Simulation summary

Co2NiAgAl4 (space group Pmm2)
functional: r2SCAN
remark: doubtful
V/N: 13 Å³ per atom

Sc4NiPt3Cu4Sn4 (space group P-43m), ε_biax = +3% in the (001) plane
functional: PET-OMat-S (machine-learned potential)
ΔE vs. the undeformed cell: 4.666 meV per atom
average in-plane stress (tensile positive): 1.639 GPa

InAl4N2As3 (space group I-4m2)
functional: vdW-DF3-opt2
V/N: 18 Å³ per atom

Ce2Co2SnGeH2 (space group P4mm)
functional: SevenNet-l3i5 (machine-learned potential)
remark: without LO-TO splitting
highest phonon wavenumber at q = 0 (without LO–TO splitting): 947 1/cm

In2PAs (space group P-4m2)
functional: r2SCAN
calculated minimum direct band gap: 0.525 eV

YZr2Au4Zn (space group R-3m)
functional: MACE-MPA-0 (machine-learned potential)
bulk modulus B: 66 GPa

HCl (space group Pnma), at 3 GPa
functional: SCAN
me*: 0.71 m_0

Y2LuHf3Ir6 (space group Immm)
functional: optB88-vdW
density of states N(E) averaged over approximately EF ± 0.4 eV: 0.638 states/eV per atom